DFT results

HSE06 ΔSCF on r2SCAN+rVV10 geometries run on aminated monoclinic HfO2(001), with 3.8 bridging NH2 and 3.8 bridging OH per nm², Cl atom (bonded to Hf of the surface; accepting an H bond from N, accepting an H bond from O) of reacted HCl (split into Cl (on Hf) and H (on O)), coverage 0.95 per nm² (remark: not checked against measurements; the surface is metastable, as it has a lower form; other products may be lower) finished: Cl 2p3/2 binding energy shift relative to Cl bonded to H in gas-phase HCl = -5.13 eV
HSE06 ΔSCF on r2SCAN+rVV10 geometries run on α-cristobalite SiO2(101) with 4.9 OCH3 per nm², Cl atom (in Cl3Si; bonded to Si; one of 3 alike) of reacted SiCl4 (split into Cl3Si (on O) and CH3Cl (with CH3 from the slab, with no bond to the surface)), coverage 0.61 per nm² (remark: not checked against measurements; other products may be lower) finished: Cl 2p3/2 binding energy shift relative to Cl bonded to Si in gas-phase SiCl4 = -1.41 eV